Simulation summary

* K3BAs2 [C2/c, no. 15], point defect S_As, site fraction 1/8: PET-OMat-S (machine-learned potential) substitution energy -0.89 eV
* CdHg2SeO6 [P-1, no. 2], point defect Cl_O (site 1 of 6), site fraction 1/24: DFT-PBEsol substitution energy 1.56 eV
* Nb4InGaB2 (niobium indium gallium boride) [P-6m2, no. 187], point defect Zn_Ga, site fraction 1/4: r2SCAN+SOC substitution energy 0.87 eV
* CrAl5 intermetallic [C2/c, no. 15], point defect Mo_Cr, site fraction 1/6: DFT-PBEsol substitution energy -0.82 eV
* TiAl3-type Pd3In [I4/mmm, no. 139], point defect Ni_Pd (site 1 of 2), site fraction 1/24: DFT-HSE06 substitution energy 0.87 eV
* BaNi2Al9 intermetallic [P6/mmm, no. 191], point defect Ag_Ni, site fraction 1/4: DFT-PBEsol substitution energy 2.52 eV
* Na3TeH [P63/mmc], S substituting for Te, 1 in 6: PBEsol+D3(BJ) (remark: doubtful: it includes the strain energy of another functional's geometry) substitution energy -0.30 eV
* Nb4NiAs [P4/mcc], Ta substituting for Nb, 1 in 16: rMS-RPBEl (remark: doubtful: it includes the strain energy of another functional's geometry) substitution energy 0.04 eV
* EuCoGe3 (europium cobalt germanide) [I4mm, no. 107], point defect Al_Ge (6-fold site), site fraction 1/15: DFT-HSE06 (remark: doubtful: it includes the strain energy of another functional's geometry) substitution energy 0.07 eV
* Rb2ScAgF6 (rubidium scandium silver fluoride) [I4/mmm, no. 139], point defect O_F, site fraction 1/18: DFT-HSE06 (remark: doubtful: it includes the strain energy of another functional's geometry) substitution energy 3.84 eV
* BaIrCu intermetallic [C2/m, no. 12], point defect La_Ba, site fraction 1/12: PET-OMat-S (machine-learned potential) substitution energy -0.67 eV
* Ti4Cu2O (titanium copper oxide) [Fd-3m, no. 227], point defect Fe_Ti (6-fold site), site fraction 1/16: r2SCAN+rVV10 (remark: doubtful: the cells may be in different spin or electronic states, so their differences needn't come from the stated change) substitution energy 0.79 eV